Calculations on LaSc2Ga6 (P6/mmm) with r2SCAN yield a size of the Sc NMR quadrupolar coupling C<sub>Q</sub> of 3.83 MHz, a maximum scandium nuclear quadrupole resonance (NQR) frequency of 0.821 MHz, an EFG V<sub>zz</sub> (Ga) of -3.09 ×10²¹ V/m², a gallium electric field gradient (EFG) asymmetry parameter of 0.12, a size of the Ga NMR quadrupolar coupling C<sub>Q</sub> of 12.8 MHz and a maximum gallium nuclear quadrupole resonance (NQR) frequency of 6.40 MHz.
With r2SCAN, we obtain for SrPd6Cu6 (Immm) a distance between nearest copper atoms of 2.48 angstrom, a first-neighbor distance r(Pd–Cu) of 2.56 angstrom, a distance between nearest palladium atoms of 2.64 angstrom and a first-neighbor distance r(Sr–Pd) of 3.02 angstrom.
With r2SCAN, we obtain for the titanium tin oxide Ti<sub>3</sub>SnO<sub>8</sub> (P2) an elastic stiffness C44 of 88.8 GPa, an elastic stiffness C55 of 124 GPa, an elastic stiffness C66 of 83.0 GPa, an elastic stiffness C15 of -3.0 GPa, an elastic stiffness C25 of -9.7 GPa and an elastic stiffness C35 of 0.7 GPa.
With r2SCAN, we obtain for Sc<sub>2</sub>Zn<sub>15</sub>In<sub>2</sub> intermetallic (R-3m) a number of electrons in occupied 5p states per In atom of 3.3 and an indium 5p band centre (filled states only, Fermi level at zero) of -3.99 eV.